{"compound": "the gas-phase reaction Sn(Me-amd)2 + H2O → Sn(OH)(Me-amd) + HMe-amd", "system": "Me-amd: N,N'-dimethylacetamidinato", "method": "transition-state theory on CCSD(T)//PBE0-D3(BJ)", "remark": "not checked against measurements; the saddle lies below the separated products; the reactants first form a complex; the barrier from the reactants' complex may be much higher", "base-10 logarithm of the per-molecule reaction rate in s⁻¹ at 400 °C and p(co-reactant) = 100 Pa": 2.9}
{"compound": "RuCp2 adsorbed on Cu(100), with half a layer of Cl in fourfold hollows (c(2×2))", "system": "coverage 0.99 per nm², intact", "method": "r2SCAN+rVV10", "remark": "not checked against measurements", "E_slab+ads − E_slab − E_ads,free [eV]": -0.59}
{"compound": "anatase (titanium dioxide)", "system": "nitrogen-nitrogen pair (N_O–N_O), charge +2, Ci but nearly C2h symmetry, local vibrational mode: the only one, mainly a stretch of N-N", "method": "PBEsol at r2SCAN's lattice", "remark": "its lab check passed, but had no case like this", "harmonic frequency [cm^-1]": 1556}
{"compound": "atomic zinc at the coherent boundary between (111)-oriented Cu and two-layer h-BN", "system": "one solute atom per 0.66 nm², matched at 1:1 surface cells, rotated by 0°, BN strained by 0.7% and 0.7%", "method": "RPBE+D4", "remark": "the same calculation in r2SCAN missed its lab check; an idealized interface, with no sites tried inside the BN; includes a transfer of charge that parted faces wouldn't have", "ΔW_sep per solute atom (Rice-Wang), solute on the BN fracture surface, negative for embrittlement [eV]": 1.50}
{"compound": "the reaction Mo(PhEt)2* → Mo(PhEt)* + PhEt* on Mo(110) precovered with 4.6 H per nm²", "system": "1.75 nm² cell, PhEt: ethylbenzene", "method": "rev-vdW-DF2", "remark": "this method missed its lab check on clean surfaces' barriers; the path may rise further; only an estimate, as no saddle converged", "barrier height from the adsorbed reactant to the transition state [eV]": 1.27}
{"compound": "SiH3N(CH3)2 adsorbed on Si-terminated C54-TiSi2(111) precovered with 3.9 (Cp) per nm²", "system": "1.82 nm² cell", "method": "optB88-vdW//rev-vdW-DF2", "remark": "the same calculation in rev-vdW-DF2 missed its lab check on clean surfaces; it may split as it lands; an adsorbed state may be short-lived; the layer has a lower arrangement that the search missed; the clean surface's cell may differ in width; it binds differently on the clean surface", "change in adsorption energy relative to the clean surface (positive = weaker binding) [eV]": 0.41}
{"compound": "a bilayer of H-MoSTe (S-Mo-Te from the bottom) midway between AbA BaB and AbA CbC stacking", "system": "sites lettered from the bottom, anions in capitals", "method": "r2SCAN+rVV10", "remark": "not checked against measurements; rough, as the gap is nearly or fully closed", "relative energy with respect to AbA BaB stacking [meV per unit cell]": 24.51, "vertical distance between the nearest atomic planes of adjacent layers [Å]": 3.444, "ΔV (top vacuum − bottom vacuum) [mV]": 2602.6}
{"compound": "amorphous indium-gallium oxide (1:2 In:Ga)", "system": "O atom (bonded to 1 In and 2 Ga at 1.83 to 2.15 Å), defect-free, quenched sample 3", "method": "DFT-r2SCAN", "remark": "such values missed their lab check; a learned potential made the glass", "oxygen-17 quadrupolar coupling C_Q [MHz]": 5.93, "ηQ": 0.67}